H-phase Ti₂AlN, Si incorporated on the Al sublattice, 25% Si by optB88-vdW -> density of states within about 0.4 eV of the Fermi level 0.451 states/eV per atom
ScHf4N5 (R-3m) by PBEsol -> density of states within about 0.4 eV of the Fermi level 0.262 states/eV per atom
Ba₂AuIn₄Ge₃ (No. 115), Hg incorporated on the In sublattice (site 3 of 3), 12.5% Hg by PBEsol -> density of states within about 0.4 eV of the Fermi level 0.399 states/eV per atom
Si₃GeSn₂ (No. 156), P incorporated on the Sn sublattice (site 1 of 4), 1 in 12 by r2SCAN+SOC -> density of states within about 0.4 eV of the Fermi level 0.176 states/eV per atom
Ba₃TaSn₂O₉ (No. 123), N incorporated on the O sublattice (site 4 of 4), 1 in 18 by r2SCAN+SOC -> density of states within about 0.4 eV of the Fermi level 0.045 states/eV per atom
Ru₂Al₃ (No. 139), W incorporated on the Ru sublattice, 1 in 10 by HSE03 -> density of states within about 0.4 eV of the Fermi level 0.224 states/eV per atom
TaCrN (P31m), C substituting for N (site 2 of 2), 1 in 9 by PBEsol -> density of states within about 0.4 eV of the Fermi level 0.694 states/eV per atom
Sr2IrCu3Ga4 (P-4m2), neutral Cu vacancy (4-fold site), 30-atom cell by r2SCAN -> density of states within about 0.4 eV of the Fermi level 0.471 states/eV per atom